Calculated properties

Task: estimate the PET-OMat-S (machine-learned potential) result for SrAl2C2 (P-3m1) (+1% biaxial strain in the (0001) plane).
Answer: atomic volume 14.6 Å3/atom

Task: estimate the r²SCAN result for MoZr3STe7 (P3m1).
Answer: calculated energy gap 0.00 eV

Q: What does r²SCAN give for Nb$_{5}$Mo$_{3}$ (P4/mmm, No. 123) (-2% biaxial strain in the (100) plane)?
A: The near-Fermi-level density of states (DOS, window half-width ≈ 0.2 eV) is 0.732 states/eV per atom, the E(ε) − E(0) is 18.02 meV atom⁻¹ and the mean in-plane stress (negative in compression) is -8.505 GPa.

Task: estimate the OFR2 result for In2Ga2P3As (P-4m2).
Answer: atomic volume 23.2 Å3/atom